V_O–H complex near the a-ZrO2/a-Al2O3 interface, distance from interface 1 into the amorphous Al2O3: 0.1 Å by r²SCAN (remark: one site in one model; includes a wider rearrangement of the stack; a lower structure may be missing; the passivant doesn't stay bonded at the defect; binding against interstitial H probably comes from the glass's unlike sites, not an attraction; its depth differs with its charge; not checked against measurements) => H binding energy relative to interstitial H 4.7 Å into a-Al2O3, positive if bound, EF at midgap of a-ZrO2 0.40 eV